Simulation summary

Crystal	Symmetry	Case	Theory	Remark	Result	expt.
V<sub>3</sub>Ga (vanadium-gallium)	No. 65	(010) face, 8.3 Å film	PW91	-	calculated E<sub>gap</sub> 0.00 eV	bulk V3Ga (β, Cr3Si type, Pm-3n): band gap = 0 eV (a metal, no gap)
HfPtS<sub>2</sub>Se<sub>2</sub>	No. 6	-	rev-vdW-DF2	doubtful	electron effective mass m* 0.52 mₑ	-